Calculated properties

crystal & symmetry & functional & average bond length from Cr to its 7 closest atoms [Å] & average bond length from W to its 7 closest atoms [Å] \\
\hline
W7CrB8 & No. 5 & r2SCAN meta-GGA & 2.291 & 2.339 \\